InNiGd in P-62m, no. 189
functional: r2SCAN meta-GGA
5d-projected electron count per Gd site in the occupied bands: 2.2
occupied Gd 5d band center relative to the Fermi level: -2.16 eV
4f-projected electron count per Gd site in the occupied bands: 7.0
occupied Gd 4f band center relative to the Fermi level: -5.16 eV
3d-projected electron count per Ni site in the occupied bands: 8.9
occupied Ni 3d band center relative to the Fermi level: -1.66 eV

NpCl5 in I4/m, no. 87
functional: r²SCAN+rVV10
6d-projected electron count per Np site in the occupied bands: 2.4
5f-projected electron count per Np site in the occupied bands: 3.8
occupied Np 5f band center relative to the valence band maximum: -1.05 eV
3p-projected electron count per Cl site in the occupied bands: 5.2
occupied Cl 3p band center relative to the valence band maximum: -1.88 eV

Na2Ti3O7-type Ti3Li2O7
functional: HSE06 hybrid DFT
calculated bandgap energy: 4.81 eV

RbGe in I41/acd, no. 142
functional: r²SCAN shifted to the HSE06 gap
long-wavelength refractive index: 2.80
optical dielectric constant: 7.81
n at 589 nm: 3.72
Δn(λ → ∞): 0.018
birefringence (λ = 589 nm): 0.024
photon energy at which the direct absorption coefficient reaches 1 μm⁻¹: 1.79 eV

K2TiO6H6 in R-3, no. 148
functional: r²SCAN+rVV10
average Bader charge of K: 0.86 e
average Bader charge of Ti: 2.42 e
average Bader charge of O: -1.25 e
average Bader charge of H: 0.56 e

Ta2La5O12 in C2/m, no. 12
functional: r2SCAN meta-GGA
bulk-to-shear modulus ratio: 2.55
speed of longitudinal sound waves: 5.57 km/s
transverse acoustic velocity: 2.82 km/s
mean sound speed: 3.16 km/s
T_Debye: 377 K
minimum lattice contribution to the thermal conductivity: 1.0 W/mK

Hg3Li8 in R-3m, no. 166
functional: r2SCAN meta-GGA
mean atomic volume: 17.2 Å3/atom

MgY4S5 in I4/m, no. 87
functional: r2SCAN meta-GGA
mean atomic volume: 20.5 Å3/atom

Yb2Cu(SO4)2(TeO3)2 in P-1
functional: r2SCAN meta-GGA
μ_Yb: 0.92 μB
μ_Cu: 0.71 μB

KP7 in Pbcm
functional: r²SCAN+rVV10
mean atoms-in-molecules (AIM) basin volume for K: 22.5 Å3
mean atoms-in-molecules (AIM) basin volume for P: 23.9 Å3

Nb2P5 in Pnma, no. 62
functional: r2SCAN meta-GGA
electronic DOS at the Fermi energy: 0.44 per eV per atom

Al5FeSc in P4/mmm, no. 123
functional: r2SCAN meta-GGA
NN Fe–Al separation: 2.45 Å
closest Al–Al contact distance: 2.61 Å
NN Sc–Al separation: 2.90 Å